First-principles data

According to PBEsol, YCuSnSe$_2$S (Cc, no. 9) (+2.4% (100) biaxial strain) (remark: doubtful) has a static permittivity of 36.2.